Simulation summary

MACE-MPA-0 (machine-learned potential) predicts that TaNbCN (R3m) (+1% biaxial strain in the (0001) plane) has an energy relative to the unstrained cell of 2.710 meV/atom and a mean in-plane stress, positive in tension of 3.805 GPa.